Calculations on ordered AlAs0.5P0.5 (P3m1) with HSE06@PBE yield a theoretical E_gap of 2.40 eV.